First-principles data

[r2SCAN] Pd9InBi2 (space group P4/mmm): absorption of a small sphere in water (400 to 700 nm) = 12 μm²/μm³, absorption of a small sphere in water (700 to 1350 nm) = 2.9 μm²/μm³
[r2SCAN] Sc2MgPd4Ga (space group P4/mmm): elastic constant (C11) = 188 GPa, elastic constant (C12) = 77.6 GPa, elastic constant (C13) = 112 GPa, elastic constant (C33) = 149 GPa, elastic constant (C44) = 49.9 GPa, elastic constant (C66) = 18.2 GPa